First-principles data

## CaPdNiP2 (space group F222)
GGA-PBEsol results
volume: 15.1 Å³ per atom

## ordered Cd0.75Hg0.25S0.5Se0.5 (space group R3m), (10-10) in-plane biaxial strain of +3%
optB88-vdW results
volume: 29.1 Å³ per atom

## Au5In (space group P-62m)
DFT-LDA results
energy of formation: -0.10 eV per atom

## Se5S3 (space group P1), at 8 gigapascals
HSE06+D3 results
longest distance from S to its first shell of neighbours: 2.267 Å
change in volume: -30.40 %

## Ti2IrAl3 (space group R-3m)
HSE06 hybrid DFT results
calculated band gap: 0.00 eV

## H2Mg2O3 (space group P-3m1)
vdW-DF-cx results
volume: 8.7 Å³ per atom

## Rb4OCl2 (space group I4/mmm)
HSE06 hybrid DFT results
calculated smallest direct gap: 1.648 eV

## ZrTiMoPd (space group F-43m), at the lattice parameters of ZrTiMoCu
HISS results
calculated band gap: 0.00 eV

## LaZnGa2 (space group P4/mmm)
WC results
volume: 21.2 Å³ per atom

## Au2InScSe3S (space group P1)
DFT-LDA results
remark: doubtful: it includes the strain energy of another functional's geometry
energy of formation: -0.59 eV per atom

## ZrTi2PdO (space group I4/mcm)
HSE06 hybrid DFT results
remark: doubtful: it includes the strain energy of another functional's geometry
energy of formation: -1.41 eV per atom

## indium antimonide (InSb) (space group P4/nmm)
r2SCAN+D3(BJ) results
lowest optical phonon at the zone centre (negative if imaginary): 48.08 cm⁻¹